| compound | theory | smallest bond length between C of the adsorbate and Rh of the surface [Å] | smallest bond length between N of the adsorbate and Rh of the surface [Å] | d(C–N) in the adsorbate [Å] | d(N–H) in the adsorbate [Å] | length of the C–C bond in the adsorbed state [Å] | longest C-H bond length in the adsorbate [Å] |
|---|---|---|---|---|---|---|---|
| CH₂CNHC/Rh(111) | rev-vdW-DF2 | 1.93 | 2.29 | 1.42 | 1.03 | 1.44 | 1.10 |